Task: estimate the TASK result for an O vacancy with 2 N in place of 2 O beside it near the interface of amorphous Al2O3 on ZnO(11-20) (0.5 Å into the amorphous Al2O3 from interface 1) (remark: one site in one model; the same calculation in HSE06 missed its lab check).
Answer: defect transition level (+1/0) above EV of ZnO 1.37 eV